With r2SCAN meta-GGA, we obtain for Lu₂HfO₄S in Amm2 a net magnetic moment μ of 0.00 μ_B/atom.